We ran BEEF-vdW on CsSnF2Br (Cm) and found that its directionally averaged hole effective mass (harmonic mean) is 0.860 m₀.
When an IrRh2(0 0 1) slab (I41/amd, tetragonal) (17.1 Å thin film) is calculated with HSE (remark: doubtful: it includes the strain energy of another functional's geometry), the surface formation energy is 3.1 J m⁻².
When substitutional arsenic on the sulfur site (As(S)) (site 2 of 4) in Ag2S4SiZn (Pc, monoclinic) (1 out of 16) is calculated with LDA, the net spin magnetic moment per cell is 1 Bohr magnetons and the maximum local spin moment is 0.481 Bohr magnetons.
We ran r²SCAN on In26Pd18Tl (R3m, rhombohedral) and found that its near-Fermi-level density of states (DOS, window half-width ≈ 0.4 eV) is 0.257 states/eV per atom.
We ran HSE on a BGa2P3(11-20) slab (P3m1, trigonal) (3.6 Å thin film) and found that its calculated E_g^dir is 2.571 eV.
We ran r²SCAN on Hf3Ir6Sc2Y (Immm, orthorhombic) and found that its compression modulus is 190 GPa.
When Co6NiPd (P3m1, trigonal) is calculated with HSE12s, the near-Fermi-level density of states (DOS, window half-width ≈ 0.4 eV) is 0.335 states/eV per atom, the spin polarization around the Fermi energy is -35.11 % and the maximum local spin moment is 2.267 Bohr magnetons.
When a neutral Nb vacancy (next to 1 C and 5 N) in TiNbCN (P4mm) (32-atom cell, from the pure elements) is calculated with rVV10 (remark: doubtful: it includes the strain energy of another functional's geometry), the defect formation enthalpy ΔH_f is 2.0 eV.